| Compound | Space group | Functional | Density of states at the Fermi level [per eV per atom] |
|---|---|---|---|
| Y8ZnTe4Se3 | #166 | r²SCAN+rVV10 | 0.47 |
| CaCuGe3 | #12 | r2SCAN meta-GGA | 0.26 |
| Ca2RhPd3Ge4 | #115 | r2SCAN meta-GGA | 0.42 |
| Mg3Ir2In3 | #189 | r2SCAN meta-GGA | 0.37 |